Computed values

With r2SCAN, we obtain for a Σ3(111) grain boundary in W with S at interstitial site 1 an excess volume of 0.912 Å and a specific resistance of 1.721 fΩ m².
Calculations on a Σ27(115) grain boundary in Cu with r2SCAN yield an excess volume of 0.174 Å and a specific resistance of 0.082 fΩ m².
With r2SCAN, we obtain for a Σ11(113) grain boundary in Ir with Si in hole 1 and C in hole 2 and B in hole 3, in a 2-fold cell an excess volume of 1.30 Å and a specific resistance of 0.996 fΩ m².
With r2SCAN, we obtain for a (10-13) ruthenium grain boundary (form 2) containing an interstitial carbon impurity at position 2 an excess volume of 0.332 Å and a specific resistance of 0.83 fΩ m².
Calculations on the O-doped Cu Σ19(116) grain boundary (small-volume substitutional site) with r2SCAN yield an excess volume of 0.435 Å and a specific resistance of 0.365 fΩ m².
With r2SCAN, we obtain for a Σ11(332) GB in Mo with interstitial C at site 3 and substitutional C and S at the expanded and compressed sites, respectively an excess volume of 1.57 Å and a specific resistance of 1.413 fΩ m².
Calculations on a Σ3 (110) twist boundary in tungsten with nitrogen replacing the host atom at the compressed site with r2SCAN yield an excess volume of 0.692 Å and a specific resistance of 1.694 fΩ m².
Calculations on a Σ5(310) grain boundary in Mo with O at interstitial site 1, C at interstitial site 3 and substitutional O at the tight site with r2SCAN yield an excess volume of 1.34 Å and a specific resistance of 3.017 fΩ m².
Calculations on a (11-23) grain boundary in ruthenium where S occupies void 2 and P replaces the host atom at the compressed site with r2SCAN yield an excess volume of 1.05 Å and a specific resistance of 1.008 fΩ m².
Calculations on a (10-13) grain boundary in Ru with O in hole 1 with r2SCAN yield an excess volume of 0.447 Å and a specific resistance of 0.588 fΩ m².
Calculations on the Σ13(320) boundary of Mo with C occupying interstitial position 1 with r2SCAN yield an excess volume of 0.300 Å and a specific resistance of 0.709 fΩ m².
Calculations on a Σ5(210) grain boundary in Cu with C in hole 1 with r2SCAN yield an excess volume of 0.507 Å and a specific resistance of 0.635 fΩ m².